Simulation summary

crystal & symmetry & system & theory & bulk modulus B [GPa] \\
\hline
PdRhTi6 & Pm-3 & cell parameters taken from V6RhPd & DFT-HSE06 & 294 \\
LiAg2NbSe4 & P-42m & - & AM05 & 19 \\
MgPd4Sn2Sr & R-3m & - & SevenNet-l3i5 (machine-learned potential) & 73 \\
BIn6Sb7 & R3 & - & DFT-PBEsol & 47 \\